Calculated properties

With r2SCAN+rVV10, we obtain for Mg12Zn3NbTe16 (I-42m) a formation energy from the elements of -0.81 eV per atom. Calculations on Mg4NiO5 (magnesium nickel oxide) (Fdd2) with r2SCAN+U yield a formation energy from the elements of -2.61 eV per atom. Calculations on RhTc2O6 (rhodium technetium oxide) (P-31m) with r2SCAN yield a formation energy from the elements of -1.41 eV per atom. With r2SCAN, we obtain for Mn5Co8Ir2Si5 (manganese cobalt iridium silicide) (I4/m) a formation energy from the elements of -0.52 eV per atom. With r2SCAN, we obtain for Pm2SiO4Se (Pbcm) a formation energy from the elements of -3.30 eV per atom. With r2SCAN, we obtain for LaTiS3 (lanthanum titanium sulfide) (Pnma) a formation energy from the elements of -2.06 eV per atom. With r2SCAN, we obtain for Ba3Hf5O13 (barium hafnium oxide) (Pmma) a formation energy from the elements of -3.65 eV per atom. With r2SCAN+rVV10, we obtain for CrAs (P63/mmc) a formation energy from the elements of -0.41 eV per atom. With r2SCAN, we obtain for YPaO4 (yttrium protactinium oxide) (R-3m) a formation energy from the elements of -3.93 eV per atom. Calculations on TiGe3O8 (P3121) with HSE06 yield a formation energy from the elements of -2.04 eV per atom. Calculations on Li4Mg4Ge3Se12 (Pc) with r2SCAN yield a formation energy from the elements of -1.02 eV per atom. Calculations on Ba3Y2Hf2Si16N28 (P3m1) with r2SCAN yield a formation energy from the elements of -1.42 eV per atom.